Computed values

the gas-phase reaction Ta(NEt)Et3 → Ta(NEt)Et2 + Et was studied in CCSD(T)//PBE0-D3(BJ), where its ΔH<sub>diss</sub>(298 K) of the bond equals 308.0 kJ mol⁻¹.
the gas-phase reaction AlMe2(OPh) → AlMe2 + OPh was studied in CCSD(T)//PBE0-D3(BJ) (remark: not checked against measurements), where its ΔH<sub>diss</sub>(298 K) of the bond equals 429.5 kJ mol⁻¹.
the gas-phase reaction ZnMe(NSi2H6) → ZnMe + NSi2H6 (NSi2H6: disilylamido) was studied in CCSD(T)//PBE0-D3(BJ) (remark: not checked against measurements), where its ΔH<sub>diss</sub>(298 K) of the bond equals 418.8 kJ mol⁻¹.
Within CCSD(T)//PBE0-D3(BJ), the gas-phase reaction BMe3(CO) → BMe3 + CO is found to have a ΔH<sub>diss</sub>(298 K) of the bond of 3.3 kJ mol⁻¹.